Simulation summary

Ba5Sb3 in P63/mcm by r2SCAN+rVV10 => average second-order on-site IFC of Ba atoms 47 N/m, average second-order on-site IFC of Sb atoms 57 N/m
In$_2$MgGeN$_4$ in I-42m by r2SCAN meta-GGA => rms atomic displacement of magnesium per Cartesian direction at 298 K 0.075 Å, rms atomic displacement of indium per Cartesian direction at 298 K 0.068 Å, rms atomic displacement of germanium per Cartesian direction at 298 K 0.060 Å, rms atomic displacement of nitrogen per Cartesian direction at 298 K 0.072 Å